the gas-phase reaction TaI5 + SiH4 → TaHI4 + SiH3I was studied in ωB97M(2)//PBE0-D3(BJ) (remark: not checked against measurements), where its apparent enthalpy barrier of the single step at 298 K, relative to infinitely separated reactants equals 67.8 kJ mol⁻¹.